{"formula": "orthorhombic ScAlTe3", "sg": "Cmc21, No. 36", "xc": "r2SCAN+rVV10", "net magnetization [Bohr magnetons per atom]": 0.00}
{"formula": "orthorhombic YAsTe", "sg": "Pnma, No. 62", "xc": "r2SCAN", "net magnetization [Bohr magnetons per atom]": 0.00}
{"formula": "tetragonal Fe13Co3", "sg": "P4/mmm, No. 123", "xc": "r2SCAN", "net magnetization [Bohr magnetons per atom]": 2.48}
{"formula": "Ti2MnRh", "sg": "Fm-3m", "xc": "r2SCAN", "net magnetization [Bohr magnetons per atom]": 0.00}
{"formula": "orthorhombic CaLaGe2", "sg": "Amm2, No. 38", "xc": "r2SCAN", "net magnetization [Bohr magnetons per atom]": 0.00}
{"formula": "cubic Ca12Be17O29", "sg": "F-43m, No. 216", "xc": "r2SCAN", "net magnetization [Bohr magnetons per atom]": 0.00}
{"formula": "monoclinic AgCoF5", "sg": "C2/c, No. 15", "xc": "r2SCAN+U", "net magnetization [Bohr magnetons per atom]": 0.00}
{"formula": "orthorhombic Y3CoAl3", "sg": "Cmcm, No. 63", "xc": "r2SCAN", "net magnetization [Bohr magnetons per atom]": 0.00}
{"formula": "orthorhombic KGaH4", "sg": "Pnma, No. 62", "xc": "r2SCAN", "net magnetization [Bohr magnetons per atom]": 0.00}
{"formula": "monoclinic Zr5Mo", "sg": "C2/m, No. 12", "xc": "r2SCAN", "net magnetization [Bohr magnetons per atom]": 0.00}
{"formula": "orthorhombic NaCu2O2", "sg": "Pnma, No. 62", "xc": "r2SCAN", "net magnetization [Bohr magnetons per atom]": 0.00}
{"formula": "monoclinic Ta2O5", "sg": "C2, No. 5", "xc": "r2SCAN", "net magnetization [Bohr magnetons per atom]": 0.00}